DFT results

At the r2SCAN on HSE06 geometries level, N on O's site next to interstitial H in α-quartz SiO2 in P3221 (charge +1, spin 1/2, about C1 symmetry, nucleus: O with 2 Si at 1.61 to 1.62 Å, 3.26 Å from the atom with the most spin) shows a ¹⁷O quadrupole coupling constant of -4.97 MHz and a net unpaired spin inside the atomic Voronoi polyhedron of 0.007 electrons. According to r2SCAN on HSE06 geometries, the (V(O) + V(Si)) complex in zircon-type HfSiO4 (charge -1, spin 1/2, about C1 symmetry, nucleus: O with 2 Hf at 2.05 to 2.13 Å and 1 O at 2.22 Å, with the most spin) (remark: this charge is never the stable one) has a ¹⁷O quadrupole coupling constant of -14.1 MHz and a net unpaired spin inside the atomic Voronoi polyhedron of 0.837 electrons. At the r2SCAN on HSE06 geometries level, the point defect Mo(Hf) in monoclinic HfO2 (charge -3, spin 1/2, about C1 symmetry, nucleus: O with 3 Hf at 2.09 to 2.19 Å and 1 Mo at 2.17 Å, 2.17 Å from the atom with the most spin) (remark: this charge is never the stable one) shows a ¹⁷O quadrupole coupling constant of -1.42 MHz and a net unpaired spin inside the atomic Voronoi polyhedron of 0.035 electrons. At the r2SCAN on HSE06 geometries level, Fe on Al's site in α-Al2O3 in R-3c (charge +1, spin 1, about C1 symmetry, nucleus: O with 1 Fe at 1.84 Å and 3 Al at 1.90 to 2.05 Å, 1.84 Å from the atom with the most spin) shows a ¹⁷O quadrupole coupling constant of -4.55 MHz and a net unpaired spin inside the atomic Voronoi polyhedron of 0.063 electrons. According to r2SCAN on HSE06 geometries, interstitial O next to interstitial O in monoclinic ZrO2 in P21/c (charge +1, spin 1/2, about C1 symmetry, nucleus: O with 1 O at 1.36 Å and 3 Zr at 2.22 to 2.83 Å, part of the defect and with the most spin) (remark: the sign means little, as η is near 1) has a ¹⁷O quadrupole coupling constant of 13.3 MHz. At the r2SCAN on HSE06 geometries level, the point defect Y(Ti) in anatase TiO2 (charge +1, spin 1, about D2d symmetry, nucleus: O with 3 Ti at 1.92 to 1.99 Å, 2.68 Å from the atom with the most spin, mean of 8 alike) (remark: a lower, rearranged state exists; the sign means little, as η is near 1) shows a ¹⁷O quadrupole coupling constant of 1.05 MHz. At the r2SCAN on HSE06 geometries level, the point defect P(O) in InGaZnO4 in P2/m, #10 (Ga and Zn ordered in rows, charge +2, spin 1/2, on the O site with 2 Ga and 2 Zn at a mean 2.03 Å, about C1 symmetry, nucleus: O with 1 Ga at 1.97 Å and 3 In at 2.18 to 2.38 Å, 2.73 Å from the atom with the most spin) (remark: this charge is never the stable one) shows a ¹⁷O quadrupole coupling constant of -1.73 MHz and a net unpaired spin inside the atomic Voronoi polyhedron of 0.054 electrons.